Formula; System; Method; Mean Bader charge of Si [e]; Mean Bader charge of Hf [e]; Mean Bader charge of Ti [e]; Mean Bader charge of O [e]
(Si, Ti) co-doped monoclinic HfO2 (P21/c) with 3.12% Si and 3.12% Ti on the cation sites; zero pressure, one Hf30SiTiO64 SQS; r²SCAN+rVV10; 3.28; 2.72; 2.35; -1.36